Simulation summary

| Compound | Symmetry | Functional | Remark | Result |
|---|---|---|---|---|
| FeBrCl | P6₃mc, no. 186 | HSE06 with spin-orbit coupling where it matters, over all directions | without spin-orbit coupling | CBM effective mass 8.62 mₑ |
| Gd₂ZrO₅ | Cmcm, no. 63 | HSE06 with independent particles, at long wavelengths | - | HSE06 independent-particle birefringence in the long-wavelength limit 0.037; long-wavelength refractive index (HSE06-IPA) 1.87 |
| ScIn₂Cl₅ | Pnma, no. 62 | r2SCAN+rVV10 | - | E_f -1.7 eV atom⁻¹ |
| NaBaSbSe₃ | P2₁/c, no. 14 | HSE06, with r2SCAN's spin-orbit correction | - | theoretical photodiode Eg 2.21 eV |